Crystal & Space group & System & Theory & Remark & Result & observed \\
\hline
tungsten & Im-3m & - & r²SCAN & - & D(E) averaged from about 0.2 eV below to about 0.2 eV above E_F 0.389 states/eV per atom; ⟨v_F⟩ 8.607 10⁵ m/s & - \\
nickel trialuminide & R-3m & (11-20) face, 8.5 Å thick film & PET-OMat-S (machine-learned potential) & - & surface energy γ 1.2 J m⁻² & - \\
TiHfN2Cl2 & Pmm2 & Va_N^{0} center (site 1 of 2), 24 atoms per supercell & GGA-PBEsol & doubtful: the moment doesn't fit the electron count, so bands are partly filled on this k-mesh & net μ_spin per cell 0.537 Bohr magnetons; largest local magnetic moment (spin contribution) 0.154 Bohr magnetons & - \\
potassium thallium chloride (KTlCl2) & P-3m1 & (10-10) face, 15.0 Å thick film & PBE+D4 & - & ionisation energy 6.1 eV & - \\
Pb3SSe2 & Immm & (001) face, 19.2 Å thick film & r²SCAN & - & theoretical direct band gap 0.524 eV & - \\
thortveitite (scandium disilicate) & - & - & LDA & doubtful: it includes the strain energy of another functional's geometry & enthalpy of formation -3.5 eV atom⁻¹ & - \\
RbPbI3 & Pnma & - & GGA-PBEsol & - & theoretical direct band gap 2.361 eV & - \\
zirconium disilicide & Cmcm & Va_Zr^{0} center, Si-rich case, periodic cell with 30 atoms & r²SCAN & - & defect formation enthalpy ΔH_f 2.0 eV & - \\
tungsten molybdenum sulfide (WMoS4) & Pmma & nanosheet, 1L & rVV10 & - & ionisation energy 5.9 eV & - \\
WMoS2Se2 & P3m1 & neutral O interstitial, 36-atom cell, from the pure elements & r²SCAN+D3(BJ) & - & defect formation enthalpy ΔH_f 0.1 eV & - \\
lanthanum titanium tantalum oxide (LaTiTaO6) & P312 & (11-20) face, 7.9 Å thick film & GGA-PBE & - & average nearest-neighbor distance 1.955 angstrom; geometric slab thickness excluding atomic radii 7.045 angstrom; shortest interatomic distance d_min 1.784 angstrom & - \\
InGaSb2 & P3m1 & - & GGA-PBE & without LO-TO splitting & highest optical phonon frequency at Γ 194 1/cm & - \\
Li2S & Immm & Bi substituting for S, under +3.6% of biaxial strain in the (110) plane, 1 in 8 & WC & doubtful: the moment doesn't fit the electron count, so bands are partly filled on this k-mesh & net μ_spin per cell 0.811 Bohr magnetons; largest local magnetic moment (spin contribution) 0.255 Bohr magnetons & - \\
wurtzite aluminum antimonide & P63mc & (11-20) face, 8.7 Å thick film & HSE06@PBE & - & CBM depth below vacuum 3.5 eV & AlSb (zincblende, F-43m): electron affinity 3.64 eV (300 K) \\
Ga2InAlP3As & Pm & - & GGA-PBE & - & conduction-band effective mass 0.11 mₑ & - \\
VS2 & P-3m1 & sheet, 2 layers & PBE+D3(BJ) & - & work function φ 5.5 eV & - \\